## Zn₂Ni₃O₈ (C2/m, no. 12)
r2SCAN+U results
mass loss as O₂ in the first decomposition step: 5.5 %